Calculated properties

Crystal  Symmetry  System  experimental value  Theory  Remark  Result
cadmium sulphide  R-3m, rhombohedral  -  CdS (phase not stated): hole mass = 0.8 m_e (weighted average)  PBEsol+D3  doubtful: it relaxed to a cell whose proportions differ from the given one's by over 8%  orientationally averaged effective hole mass (harmonic average) 0.271 m_0
Ga2AlB2N5  R3m  at 9 GPa  -  GGA-PBEsol  -  orientationally averaged effective hole mass (harmonic average) 0.742 m_0
ruthenium(VIII) oxide  C2/c, monoclinic  -  -  DFT-LDA  doubtful  orientationally averaged effective hole mass (harmonic average) 4.023 m_0
InLaS2  R-3m, rhombohedral  at a pressure of 1.5 GPa  -  GGA-PBEsol  -  orientationally averaged effective hole mass (harmonic average) 0.332 m_0
B3CsS5  P1, triclinic  -  -  GGA-PBEsol  -  orientationally averaged effective hole mass (harmonic average) 1.816 m_0
MgCu2SiSe4  Pmn21  -  -  BLYP  -  orientationally averaged effective hole mass (harmonic average) 0.442 m_0
Br6PdS2  P-1, triclinic  -  -  rVV10  doubtful  orientationally averaged effective hole mass (harmonic average) 1.403 m_0
CS14  R-3m, rhombohedral  (0001) in-plane biaxial strain of +1.5%  -  DFT-LDA  -  orientationally averaged effective hole mass (harmonic average) 3.075 m_0
CO2-III  Cmce  at 8 GPa  -  r2SCAN+D3(BJ)  -  orientationally averaged effective hole mass (harmonic average) 1.954 m_0
Ba3As2S8  P-3m1  -1.5% biaxial strain in the (0001) plane  -  GGA-PBEsol  -  orientationally averaged effective hole mass (harmonic average) 0.602 m_0; median photon energy of the optical transitions 5.602 eV; strain energy per atom 3.499 meV atom⁻¹; avg. in-plane stress (+ = tension) -1.430 GPa
CrRbSe2  R-3m, rhombohedral  -  -  WC  -  orientationally averaged effective hole mass (harmonic average) 1.759 m_0; arithmetic mean of the Voigt and Reuss shear moduli 28.97 GPa; Hill-averaged Young's modulus 72.66 GPa; C11 93.71 GPa; C12 25.92 GPa; C13 29.64 GPa
Ag2CdS3SiTe  Cm, monoclinic  under biaxial strain of +2.4% in the (001) plane, other dimensions fixed  -  GGA-PBEsol  -  orientationally averaged effective hole mass (harmonic average) 0.752 m_0; strain energy per atom 9.026 meV atom⁻¹; avg. in-plane stress (+ = tension) 2.584 GPa
Hg3Zn2S5  R3m  -  -  r²SCAN  -  orientationally averaged effective hole mass (harmonic average) 0.185 m_0
C2H8N6NiS2  P21/c, monoclinic  -  -  rVV10  doubtful  orientationally averaged effective hole mass (harmonic average) 4.892 m_0
BrClH2O2PbSr  P3m1, trigonal  +1.6% uniaxial strain parallel to [11-20]  -  GLLB-SC  -  orientationally averaged effective hole mass (harmonic average) 2.132 m_0
C10H14O4Pt  P-1  at 4 GPa  -  rVV10  doubtful: the cell isn't fully relaxed  orientationally averaged effective hole mass (harmonic average) 1.481 m_0
InSbF6  R-3  on the lattice of InAsF6  -  r²SCAN  doubtful  orientationally averaged effective hole mass (harmonic average) 4.816 m_0
Hg5Mg2STe6  Cm, monoclinic  -  -  r²SCAN  doubtful: the gap is so narrow that the bands may be inverted  orientationally averaged effective hole mass (harmonic average) 0.093 m_0
BrI  Cmcm, orthorhombic  -  -  rev-vdW-DF2  doubtful: it relaxed to a cell whose proportions differ from the given one's by over 8%  orientationally averaged effective hole mass (harmonic average) 0.433 m_0
C4H21NO6  P21/m  at 0.5 GPa  -  HSE06+D3(BJ)  doubtful  orientationally averaged effective hole mass (harmonic average) 4.569 m_0
Nb2O9Pb4  P63/m, hexagonal  -  -  DFT-LDA  -  orientationally averaged effective hole mass (harmonic average) 1.300 m_0
P4Sn3  P-43m, cubic  (111) in-plane biaxial strain of +0.8%  -  GGA-PBEsol  -  orientationally averaged effective hole mass (harmonic average) 0.378 m_0; median photon energy of the optical transitions 3.038 eV; strain energy per atom 0.858 meV atom⁻¹; avg. in-plane stress (+ = tension) 0.819 GPa
Hf3GeO8  Cmmm  -  -  HSE  doubtful  orientationally averaged effective hole mass (harmonic average) 0.885 m_0
BaYLiSSe2  Cmcm  on the lattice of BaScLiSSe2  -  GGA-PBEsol  -  orientationally averaged effective hole mass (harmonic average) 0.440 m_0